Simulation summary

- triclinic Li2BaSrB6S12 in P1, No. 1: DFT-PBEsol (remark: doubtful: it includes the strain energy of another functional's geometry) energy of mixing ΔE_mix (reference states: LiBaB3S6 and LiSrB3S6, both in space group Cc) 0.225 meV/atom